Simulation summary

When Cu2ZnSnS4 [I-4] (-4.5% uniaxial strain along [001], other dimensions held) is calculated with r²SCAN, the strain energy per atom is 13.47 meV/atom and the stress along the uniaxial loading direction (positive for tension) is -4.962 GPa. We ran GGA-PBEsol on In$_2$Al$_2$PAs$_3$ [P$\bar{4}$m2] (+1% biaxial strain in the (110) plane) and found that its strain energy per atom is 1.397 meV/atom and its ⟨σ$_∥$⟩ (tension positive) is 0.906 GPa. When InAl3PAs3 [Pmm2] (-3% uniaxial strain along [010], other dimensions held) is calculated with PET-MAD-S 1.6 (machine-learned potential), the strain energy per atom is 8.568 meV/atom and the stress along the uniaxial loading direction (positive for tension) is -3.974 GPa. We ran OFR2 on the scandium aluminum nitride ScAlN$_2$ [P3m1] (-2.25% uniaxial strain along [11-20], other dimensions held) and found that its strain energy per atom is 5.198 meV/atom and its stress along the uniaxial loading direction (positive for tension) is -6.459 GPa. We ran r2SCAN+rVV10 on wolframite-type magnesium tungstate [P2/c] (-0.8% biaxial strain in the (001) plane) and found that its strain energy per atom is 1.239 meV/atom and its ⟨σ$_∥$⟩ (tension positive) is -2.318 GPa. When the tungsten molybdenum telluride WMo$_3$Te$_8$ [Imm2] (-1.5% biaxial strain in the (010) plane) is calculated with r2SCAN+rVV10, the strain energy per atom is 5.786 meV/atom and the ⟨σ$_∥$⟩ (tension positive) is -2.463 GPa. We ran PET-MAD-S 1.6 (machine-learned potential) on scandium niobate (ScNbO$_4$) [Cmc2$_1$] (+2.4% biaxial strain in the (001) plane) and found that its strain energy per atom is 12.44 meV/atom and its ⟨σ$_∥$⟩ (tension positive) is 6.231 GPa. We ran LDA on the barium platinum oxide Ba$_3$PtO$_4$ [I4/mmm] (+1% biaxial strain in the (001) plane) and found that its strain energy per atom is 3.396 meV/atom and its ⟨σ$_∥$⟩ (tension positive) is 3.349 GPa. When Mg2HgZn2Te5 [R3m] (+6.75% shear strain between [0001] and [11-20]) is calculated with r²SCAN, the strain energy per atom is 6.243 meV/atom and the shear stress is 0.925 GPa. We ran PBEsol+U on Be$_2$Zn$_3$Se$_4$Te [R3m] (-3% biaxial strain in the (11-20) plane) and found that its strain energy per atom is 16.29 meV/atom and its ⟨σ$_∥$⟩ (tension positive) is -4.209 GPa. When zinc-blende cadmium telluride (+1.6% uniaxial strain along [110], other dimensions held) is calculated with r²SCAN, the strain energy per atom is 1.735 meV/atom and the stress along the uniaxial loading direction (positive for tension) is 0.977 GPa. We ran GGA-PBEsol on Ag$_2$HgGeTe$_4$ [I$\bar{4}$] (-0.75% biaxial strain in the (001) plane) and found that its strain energy per atom is 0.423 meV/atom and its ⟨σ$_∥$⟩ (tension positive) is -0.300 GPa. We ran GFN1-xTB (tight binding) on body-centered cubic niobium (-1% biaxial strain in the (001) plane) and found that its strain energy per atom is 1.410 meV/atom and its ⟨σ$_∥$⟩ (tension positive) is -1.285 GPa. When GaSiO3 [P-31m] (+1.5% shear strain between [0001] and [11-20]) is calculated with r²SCAN, the strain energy per atom is 0.354 meV/atom and the shear stress is 0.663 GPa. When hafnium diselenide (HfSe$_2$) [R$\bar{3}$m] (+3% biaxial strain in the (0001) plane, other dimensions held) is calculated with SCAN+rVV10, the strain energy per atom is 19.93 meV/atom and the ⟨σ$_∥$⟩ (tension positive) is 4.005 GPa. We ran r²SCAN on scandium tantalate (ScTaO$_4$) [I$\bar{4}$m2] (-2.25% uniaxial strain along [001], other dimensions held) and found that its strain energy per atom is 4.680 meV/atom and its stress along the uniaxial loading direction (positive for tension) is -4.637 GPa. We ran GGA-PBEsol on the scandium gallium aluminum nitride ScGaAl$_2$N$_4$ [R3m] (+0.75% biaxial strain in the (0001) plane) and found that its strain energy per atom is 1.426 meV/atom and its ⟨σ$_∥$⟩ (tension positive) is 2.861 GPa. We ran LDA on Rb2AuCuSe2 [C2/m] (-2% uniaxial strain along [001]) and found that its strain energy per atom is 2.360 meV/atom and its stress along the uniaxial loading direction (positive for tension) is -1.247 GPa. When the scandium aluminum nitride Sc$_3$AlN$_4$ [I4/mmm] (-0.5% biaxial strain in the (001) plane) is calculated with SevenNet-l3i5 (machine-learned potential), the strain energy per atom is 0.684 meV/atom and the ⟨σ$_∥$⟩ (tension positive) is -2.035 GPa. When Ba2La4SO7 [R3m] (+4.5% biaxial strain in the (0001) plane, other dimensions held) is calculated with r2SCAN+SOC, the strain energy per atom is 46.55 meV/atom and the ⟨σ$_∥$⟩ (tension positive) is 6.877 GPa. When SiGe [P$\bar{3}$m1] (-0.75% biaxial strain in the (0001) plane) is calculated with GFN1-xTB (tight binding), the strain energy per atom is 1.441 meV/atom and the ⟨σ$_∥$⟩ (tension positive) is -1.330 GPa. We ran r²SCAN on HfZr$_2$Co$_3$Zn$_3$In$_3$ [Imm2] (+1% biaxial strain in the (001) plane) and found that its strain energy per atom is 1.099 meV/atom and its ⟨σ$_∥$⟩ (tension positive) is 1.113 GPa. When silicon carbide (SiC) [P3m1] (+1.5% biaxial strain in the (11-20) plane) is calculated with Tersoff (force field), the strain energy per atom is 7.938 meV/atom and the ⟨σ$_∥$⟩ (tension positive) is 8.178 GPa. We ran HSE on Cu$_2$HgGeS$_2$Te$_2$ [Fmm2] (+0.8% biaxial strain in the (010) plane) and found that its strain energy per atom is 1.010 meV/atom and its ⟨σ$_∥$⟩ (tension positive) is 0.822 GPa. We ran GGA-PBEsol on CsSnF$_2$Br [Cm] (-0.75% uniaxial strain along [010]) and found that its strain energy per atom is 0.108 meV/atom and its stress along the uniaxial loading direction (positive for tension) is -0.171 GPa. We ran PBEsol+D3(BJ) on AlSiCN [P3m1] (+3% biaxial strain in the (11-20) plane, other dimensions held) and found that its strain energy per atom is 28.75 meV/atom and its ⟨σ$_∥$⟩ (tension positive) is 13.99 GPa. When Rb$_2$SeCl$_4$IBr [I4mm] (-1.2% biaxial strain in the (110) plane) is calculated with PBEsol+D3(BJ), the strain energy per atom is 1.394 meV/atom and the ⟨σ$_∥$⟩ (tension positive) is -0.466 GPa. When InGa3Te2Se2 [R3m] (-0.5% biaxial strain in the (0001) plane) is calculated with PET-OMat-S+D3(BJ) (machine-learned potential), the strain energy per atom is 0.324 meV/atom and the ⟨σ$_∥$⟩ (tension positive) is -0.388 GPa. When AgIn$_2$PSe$_2$ [I$\bar{4}$m2] (+1% biaxial strain in the (001) plane, other dimensions held) is calculated with GGA-PBEsol, the strain energy per atom is 1.997 meV/atom and the ⟨σ$_∥$⟩ (tension positive) is 1.174 GPa. We ran LDA on the magnesium mercury selenide MgHgSe$_2$ [I$\bar{4}$2d] (+1% uniaxial strain along [001]) and found that its strain energy per atom is 0.174 meV/atom and its stress along the uniaxial loading direction (positive for tension) is 0.220 GPa. We ran GGA-PBEsol on monoclinic aluminum niobate (-2% biaxial strain in the (001) plane) and found that its strain energy per atom is 11.86 meV/atom and its ⟨σ$_∥$⟩ (tension positive) is -8.300 GPa. We ran rigid-ion Morse (force field) on TiGeSi$_2$O$_8$ [Immm] (-1.6% biaxial strain in the (001) plane) and found that its strain energy per atom is 10.32 meV/atom and its ⟨σ$_∥$⟩ (tension positive) is -11.67 GPa.